Q: What does r2SCAN+rVV10 give for a free-standing (01-12) film of 8 cation layers cut from α (corundum, R-3c) Al2O3 (indexed on a 4.8 × 4.8 × 13.0 Å cell, with 1 NH3 taken up on each face per 24 Å² cell) (remark: not checked against measurements)?
A: The surface stress component parallel to the 4.75 Å lattice vector (positive = tensile) is 0.02 N/m, the surface stress σs perpendicular to the 4.75 Å cell vector (negative if compressive) is 0.74 N/m and the surface shear stress magnitude along the 4.75 Å cell vector is 0.00 N/m.